{"formula": "PtPdSe2S2", "sg": "P-1, #2", "xc": "rev-vdW-DF2", "mean atomic volume [Å^3/atom]": 21.1}
{"formula": "AgNa3Sb4Se7S", "sg": "Cm, #8", "xc": "DFT (PBEsol)", "mean atomic volume [Å^3/atom]": 24.3}